First-principles data

We ran TASK on rhombohedral MgZnGe2O6 (R3) and found that its theoretical band-gap energy is 4.90 eV.

When orthorhombic B3N2As (Imm2) is calculated with PET-MAD-S 1.6 (machine-learned potential), the E_form is -0.30 eV/atom.

When tetragonal Cs2ScTa2O8 (P4/mmm) is calculated with DFT-PBE, the volume per atom is 17.5 Å3/atom.

When stannite Cu2HgGeS4 (-1% biaxial strain in the (001) plane) is calculated with DFT (LDA), the theoretical band-gap energy is 0.00 eV. Experiment gives unstrained Cu2HgGeS4 (high-temperature orthorhombic, Pmn21) a band gap of 1.6 eV.